formula; space group; case; functional; remark; surface energy [J/m²]
(101̄0) Mg₂PtSi surface; P6₃/mmc; film thickness 11.1 Å; LDA; doubtful: it includes the strain energy of another functional's geometry; 1.74